Computed values

Sc-substituted polar orthorhombic ZrO₂ with Sc on 6.25% of cation sites and 1.56% of the O sites vacant to compensate it, (001) film, -3% biaxial strain, one Zr₃₀Sc₂O₆₃ SQS
functional: r2SCAN
remark: not checked against measurements
a-axis lattice constant: 5.118 Å
lattice parameter b: 4.919 Å
unit-cell parameter c: 5.210 Å

a shorted capacitor of wurtzite Al0.86Sc0.14N (0001) between Pt(111) electrodes, 8 cation planes thick, ordered alloy with zigzag chains of the rarer cation, fcc Pt strained to fit the film, abrupt single-domain model, planes counted from the interface that the polarization points away from
functional: r2SCAN+rVV10
remark: not checked against measurements
layer-averaged cation Bader charge (cation layer 7): 2.32 e
layer-averaged cation Bader charge (cation layer 8): 2.28 e

the gas-phase reaction SbH2(vinyl) → SbH2 + vinyl
functional: ωB97M(2)//PBE0-D3(BJ)
remark: not checked against measurements
bond dissociation enthalpy (BDE) at 298 K: 276.6 kJ/mol

tetragonal Mo₂N (dimolybdenum nitride) (I4₁/amd), Co interstitial migration
functional: r2SCAN
Q_Bader(Co), lowest-energy state: -0.69 e
magnetic moment of Co in the lowest-energy state: 0.0 μB
relaxation volume in the lowest-energy state: 12.2 Å3
closest Co-Mo contact in the lowest-energy structure: 2.20 Å

CHNH on (010)-oriented ScSi with a mixed Sc/Si terminating layer (crystal axes chosen so that c < a < b)
functional: optB88-vdW//rev-vdW-DF2
remark: the same calculation in rev-vdW-DF2 missed its lab check
formation energy relative to CH₄(g), NH₃(g) and H₂(g): 0.93 eV

tetragonal Y₅Al₃C₄ (P4/mbm), at the r2SCAN equilibrium geometry
functional: HSE06 + Boltzmann transport with a constant mean free path
remark: not checked against measurements
three-axis-averaged transverse orbital Δρ/ρ(0) at Bℓ = 100 T nm (ℓ the mean free path): 1.3 %
three-axis-averaged transverse orbital Δρ/ρ(0) at Bℓ = 1000 T nm (ℓ the mean free path): 34 %
relative resistivity change from orbital motion in a longitudinal magnetic field, averaged over three axes at Bℓ = 100 T nm: 0.36 %
relative resistivity change from orbital motion in a longitudinal magnetic field, averaged over three axes at Bℓ = 1000 T nm: 7.2 %

reaction Si(SiH₃)₂(OH)-SiH₃ + HF (Si-Si cleavage, aqueous, Si cluster model), associative pathway, 6 additional explicit waters, etchant concentration 1 mol/L
functional: LC-ωPBE-D3(BJ)/SMD//B3LYP-D4
remark: this method missed its lab check
overall free-energy barrier ΔG‡ (25 °C, largest climb from the reactants or any earlier minimum): 114.9 kJ/mol
log10(k_Eyring/s⁻¹) per bond at 25 °C with 1 mol/L etchant: -7.3

the gas-phase ligand exchange SiCl(CH3)3 + Si2H6 → SiH(CH3)3 + SiH3SiH2Cl
functional: ωB97M-V//ωB97X-D3(BJ)
remark: not checked against measurements
ΔH‡(298 K) relative to separated reactants on the singlet surface: 181.4 kJ/mol

gaseous SiI3OCH(CH2N(CH3)2)(CH3), N₂ bath gas at 100 Pa, reactant at 10 Pa
functional: unimolecular rate theory on CCSD(T)//PBE0-D3(BJ)
remark: the same calculation in ωB97M-V missed its lab check on main-group rates; faster routes may be missing
log10 of the upper limit to the total single-step unimolecular decomposition rate in s⁻¹ at 100 °C: -18.1
log10 of the upper limit to the total single-step unimolecular decomposition rate in s⁻¹ at 200 °C: -11.0
log10 of the upper limit to the total single-step unimolecular decomposition rate in s⁻¹ at 300 °C: -6.2
log10 of the upper limit to the total single-step unimolecular decomposition rate in s⁻¹ at 400 °C: -2.7
T at which k_uni,max = 0.01 s⁻¹ (upper bound, all one-step unimolecular decomposition channels): 425 °C

clean Rh(111), C atom (bonded to H, 2 C and Zr; one of 5 alike) of intact adsorbed ZrCp(NMe2)3, 1.01 nm⁻² coverage
functional: r2SCAN ΔSCF on r2SCAN+rVV10 geometries
remark: not checked against measurements; the hole is probably overscreened in this small cell; a charge-transfer final state, so the main line may lie higher
core-level C 1s binding-energy shift (relative to C bonded to H, 2 C and Zr in gaseous ZrCp(NMe2)3, after adding the adsorbate-free surface's work function): 0.33 eV
final-state (screening) part of the C 1s shift (relative to C bonded to H, 2 C and Zr in gaseous ZrCp(NMe2)3, after adding the adsorbate-free surface's work function): -1.54 eV

a-InGaZnO₄ (low density, 5.53 g/cc), Zn atom (bonded to 4 O; 3.33 Å from the defect) at an O vacancy (charge 0; the missing O was bonded to 1 In, 1 Ga and 1 Zn; nearest metals Zn at 2.2 Å, In at 2.2 Å, Ga at 2.6 Å, Zn at 3.2 Å and Zn at 3.3 Å)
functional: r2SCAN
remark: such values missed their lab check; a learned potential made the glass; it may ionize in a larger cell
⁶⁷Zn quadrupole coupling C_Q (eQV_zz/h): 8.0 MHz
EFG asymmetry parameter η: 0.74

gas-phase dissociative electron attachment e⁻ + GaMe2Ph → GaMe2⁻ + Ph
functional: B2GP-PLYP-D3(BJ)//ωB97X-D3(BJ)
remark: not checked against measurements
0 K thermochemical threshold energy: 2.89 eV

clean NiSi(010) surface (indexed in Pnma with b as the shortest axis), C atom (bonded to H and 2 C; one of 2 alike) of intact adsorbed MgCp2, 0.89 nm⁻² coverage
functional: PBEsol ΔSCF on r2SCAN+rVV10 geometries
remark: not checked against measurements; the thin slab distorts; the surface is metastable, as it has a lower form; partly dissociated, with a bond stretched by over 18%; at best metastable, as a reacted form is lower
core-level C 1s binding-energy shift (relative to C bonded to H, 2 C and Mg in gaseous MgCp2, after adding the adsorbate-free surface's work function): -0.93 eV

N3≡Ga• dangling bond near the SiO₂/GaN polar-face interfaces, 0.7 Å into the GaN from interface 1, the Ga face, (0001), of GaN against SiO2, total charge 0, reaction: Ga• + H2O → Ga-OH + H
functional: HSE06 + transition-state theory with a kT/h prefactor
remark: one path at one site in one model; the dangling bond's spin starts on another atom; the released atom ends up bonded, not free; more than one step, with one saddle converged; not checked against measurements
common logarithm of the forward rate coefficient in s⁻¹, with zero-point correction, at 125 °C: -8.9
common logarithm of the forward rate coefficient in s⁻¹, with zero-point correction, at 400 °C: 0.2

clean Ru(0001), reaction C5H7O2* + NH3 → Hacac + NH2* at a full inhibitor layer of acetylacetone (enol) (bound by Hacac → C5H7O2* + ½ H2; 2.5 per nm²), slab cell with a surface area of 1.57 nm²
functional: rev-vdW-DF2//r2SCAN+rVV10
remark: r2SCAN+rVV10 missed its lab check on layers' densities and losses; a higher saddle may lie on the way
ΔE‡ (from the adsorbed state): 1.36 eV
apparent activation energy relative to the separated reactants: 0.70 eV

single In-for-Sc substitution 4.9 Å under the mixed Al–Sc termination of Al₃Sc(111)
functional: r2SCAN+rVV10 on rescaled rev-vdW-DF2 geometries
remark: the same calculation in rev-vdW-DF2 missed its lab check on pure metals
substitutional impurity formation energy (μ_In set by gaseous InH₃ minus 3/2 H₂, μ_Sc by bulk solid Sc): 1.60 eV

a-SiO₂ with 4.1 surface OH sites per nm², band of the rock of CH3 bonded to N (the 2nd highest in wavenumber of 6 such; one mode per cell) at the reacting site after the step O-H* + SiMe2(NMe2)2 → O-SiMe(NMe2)2* + CH4, A_cell = 1.5 nm²
functional: r2SCAN+rVV10
remark: not checked against measurements; one small patch, and a learned potential made the glass; the product may have lower forms
out-of-plane IR intensity per cell: 23 km/mol

In-Ga-O in the amorphous phase (In:Ga at. ratio 1:1), O atom (neighbours Ga at 1.87 Å (which has 4 O), In at 2.19 Å (5 O), In at 2.26 Å (4 O), In at 2.65 Å (6 O); 3.09 Å from the defect) at an O vacancy (charge +1; the missing O was bonded to 2 In and 1 Ga; nearest metals Ga at 1.7 Å, In at 1.9 Å, In at 2.7 Å, Ga at 3.1 Å and Ga at 3.3 Å)
functional: HSE06 on r2SCAN geometries
remark: a learned potential made the glass; this form is never the stable one in HSE06
atomic s spin population ρ_s in the PAW sphere: 0.008 electrons
p component of the local spin magnetization in the PAW sphere: 0.090 electrons

gas-phase reaction Rh(Me-amd)(cod) → Rh(cod) + Me-amd, Me-amd: N,N'-dimethylacetamidinato, cod: 1,5-cyclooctadiene
functional: ωB97M(2)//PBE0-D3(BJ)
remark: not checked against measurements; far from the other functionals
bond dissociation enthalpy (BDE) at 298 K: 407.1 kJ/mol

amorphous HfO2 with 6.7 OH per nm², reaction O-H* + Hf(NMe2)4 → O-Hf(NMe2)3* + HNMe2 (Hf(NMe2)4 = tetrakis(dimethylamido)hafnium) at a full inhibitor layer of (diethylamino)trimethylsilane (bound by SiMe3(NEt2) + H* → SiC3H9* + C4H11N; 2.5 per nm²), less one molecule per cell,, 1.19 nm² cell
functional: ωB97M-V//r2SCAN+rVV10
remark: not checked against measurements; one patch of a glass that a learned potential made
reaction energy from the separated reactants to the adsorbed products: -1.91 eV

orthorhombic TiSi₂ (titanium disilicide) (Fddd), structure type C54, axis convention c > a > b, shear plane (001), shear direction [110], other σ_ij = 0
functional: r2SCAN
remark: not checked against measurements
engineering shear strain γ_m corresponding to the stress maximum: 23.6 %

the aqueous cleavage of the B-O bond of BF2-OSi(OH)3 (a cluster model of borosilicate glass) by water, 3 further explicit waters, in pure water, associative path
functional: DLPNO-CCSD(T)/CBS//B3LYP-D4 plus ωB97M-V/SMD solvation
remark: this method missed its lab check; the change with temperature is unreliable
lg(k/s⁻¹) per bond from Eyring theory in pure H2O at 80 °C: 6.7
lg(k/s⁻¹) per bond from Eyring theory in pure H2O at 160 °C: 8.0

amorphous SiO2 on rutile SnO2(101), O atom (bonded to 1 Si at 1.62 Å and 2 Sn at 2.10 to 2.19 Å; at the interface) in a stack
functional: r2SCAN ΔSCF on HSE06 geometries
remark: atoms' shifts narrowly missed their lab check; one small model of the interface
core-level O 1s binding-energy shift (relative to the mean line inside the rutile SnO2): 0.76 eV

rhombohedral Pb₂ZrTiO₆ (PZT 50/50) (R3m), C replacing Pb (C_Pb), site 3a, first shell 9 × O at 2.77 Å on average, in the dopant's best-case growth limit, with C at -0.09 eV and Pb at 0 eV versus their elemental reference phases
functional: r2SCAN with HSE06 band edges
remark: an unsure finite-size correction; not checked against measurements
E_f(q = -4, E_F = E_VBM): 15.53 eV

NH₂/NH-terminated β-Si₃N₄(0001) (6.0 NH₂/nm², 6.0 NH/nm²), etch step (*N)2(*NH)Si(OCH3) + HF(g) → (*N)2SiF(OCH3)···*NH2 (HF adding across the Si-N back bond (to *NH)), 1.50 nm² slab model
functional: transition-state theory on r2SCAN+rVV10
remark: this method missed its lab check on barriers
log base 10 of the number of barrier crossings per second per open site from the gas at 250 °C and 1 Torr: -4.2
log base 10 of the number of barrier crossings per second per open site from the gas at 600 °C and 1 Torr: -1.6
log₁₀ of the surface reaction rate constant k (s⁻¹) from the adsorbed state at 25 °C: -11.6
log₁₀ of the surface reaction rate constant k (s⁻¹) from the adsorbed state at 250 °C: -1.3
log₁₀ of the surface reaction rate constant k (s⁻¹) from the adsorbed state at 600 °C: 4.2

β-gallia (C2/m), O–O complex (Oᵢ–Oᵢ), charge -2, atom: Ga with 5 O at 1.86 to 1.97 Å, 1.9 Å from the defect
functional: r2SCAN
ground-state q_Bader(Ga): 1.95 e
shift in the QTAIM atomic charge of Ga from its value in the defect-free crystal: 0.04 e

an adlayer of (CH3)3CN on Si-terminated Mo5Si3(110), 1.68 nm² cell
functional: rev-vdW-DF2
remark: at best metastable in rev-vdW-DF2; a forced packing, past saturation; may be far too high, as forms that rebuild the surface were set aside
work function Φ at 6.0 nm⁻²: 4.08 eV
average net Bader charge on each adsorbate at 6.0 nm^-2: -1.14 e

single Ti atom on freestanding monolayer 1H-TaS₂ with an O_S substitutional defect in the upper face, deposited from above, final relaxed position
functional: rev-vdW-DF2
remark: the same calculation in r2SCAN+rVV10 missed its lab check
out-of-plane position relative to the sheet centre plane: 2.11 Å

Pt2CdZn (P4/mmm)
functional: r2SCAN
remark: not checked against measurements
a-axis ρ₀λ figure of merit in the constant-mean-free-path approximation: 12.9 ×10⁻¹⁶ Ω m²
resistivity–mean free path product for transport along c, constant-λ approximation: 9.69 ×10⁻¹⁶ Ω m²
product of bulk resistivity and electron mean free path, averaged over current directions, with constant mean free path: 11.6 ×10⁻¹⁶ Ω m²

SiH₃N(CH₃)₂ + HCOOH → SiH₃OCHO + HN(CH₃)₂ TS (protolysis, gas phase), on the singlet surface
functional: ωB97X-D3(BJ)
length of the forming H–N bond: 1.25 Å
H–N Mayer bond order (forming bond): 0.50

CH₃N(CH)CHCN(CH₃)CH₃* + O* → CH₃N(CH)CHCN(CH₂)CH₃* + OH* on Co(0001)
functional: optB88-vdW//rev-vdW-DF2
remark: the same calculation in rev-vdW-DF2 missed its lab check
barrier height from the separately adsorbed reactants: 1.38 eV

reaction Ir(MeCp)* → Ir* + (MeCp)* on Ir(211)
functional: r2SCAN+rVV10//rev-vdW-DF2
remark: the same calculation in rev-vdW-DF2 missed its lab check; DFT didn't follow the whole path; the saddle is mainly another motion than the bond's breaking
transition-state energy relative to the adsorbed reactant: 1.53 eV